Crystal  System  Functional  Remark  Energy change on adsorption of the intact molecule (negative if bound) [eV]
a-Ta₂O₅ (4.7 OH/nm²)  aniline adsorbed, slab cell with a surface area of 1.27 nm²  ωB97M-V//r²SCAN+rVV10  not checked against measurements; one patch of a glass that a learned potential made; the slab has a lower form  -1.59
a-Al₂O₃ (7.2 OH/nm²)  bis(tert-butylimido)bis(dimethylamido)molybdenum adsorbed on a full inhibitor layer of acetylacetone (enol) (bound by Hacac + OH* → C5H7O2* + H2O; 3.6 per nm²), slab cell with a surface area of 1.11 nm²  rev-vdW-DF2//r²SCAN+rVV10  not checked against measurements; crowded by its periodic images; one patch of a glass that a learned potential made; the slab has a lower form  -0.76